| Compound | Space group | Functional | Remark | Mixing energy relative to Mg2ScWO6 and Mg2ScWS6 in the R3 structure [meV/atom] |
|---|---|---|---|---|
| WScMg2S3O3 | P1 | WC | doubtful: it includes the strain energy of another functional's geometry | 83.15 |